According to r2SCAN+D4, delafossite cuprous aluminate (space group R-3m, #166) (uniaxial strain ∥ [11-20]: +1.6%) has an energy relative to the unstrained cell of 2.236 meV/atom and a uniaxial stress, positive in tension of 4.499 GPa.

At the GGA-PBEsol level, Na2MgSiTe4 (space group I-4) shows a volume of 32.9 Å³/atom.

According to PET-OMat-S (machine-learned potential), Cd5Sn3Se8 (space group R-3m, #166) (-3% biaxial strain parallel to (0001)) has a volume of 24.6 Å³/atom.

At the GGA-PBEsol level, ordered BaSr0.5Ca3.5Cd (space group I4mm, #107) shows a lowest optical phonon at the zone centre (negative if imaginary) of 37.77 cm⁻¹.

According to GGA-PBEsol, BaAg2Cl8 (space group I422, #97) (remark: doubtful) has a mean electronic relative permittivity of 5.003 and a long-wavelength refractive index (mean over directions) of 2.237.

According to SCAN, CsRbGeBrCl3 (space group Imm2) has a calculated band gap of 1.49 eV.

At the DD-RSH-CAM level, monoclinic zinc tungstate shows a calculated smallest direct gap of 5.778 eV.

According to MACE-MPA-0 (machine-learned potential), RuAsTe (space group P21/c, #14) (applied [100]–[010] shear of +5.4%) (remark: without LO-TO splitting) has a highest zone-center phonon of 281 cm-1.

At the DD-RSH-CAM level, InMoO4F (space group C2/m, #12) (pressure: 3 GPa) shows a calculated band gap of 7.37 eV.

At the PBEsol+DMFT level, YNiB2 (space group Amm2, #38) (pressure: 6 GPa) shows a largest lasting moment of a d shell in the paramagnet of 0.077 μB, a largest instantaneous moment of a d shell of 1.074 μB and a mass enhancement of the quasiparticles of 1.089.

According to PET-MAD-S 1.6 (machine-learned potential), CsLiAgCl2I (space group P21, #4) has a transverse speed of sound in a polycrystal of 1.021 km/s and an elastic Debye temperature of 106.3 K.

According to r²SCAN, Ba4PIBr4 (space group Cm, #8) has a density of 4.097 g/cm³, a mean distance to the nearest neighbour of 3.266 Å, a lattice constant a of 20.49 Å, a lattice constant b of 4.871 Å, a lattice constant c of 8.926 Å and a β of the conventional cell of 110.9 °.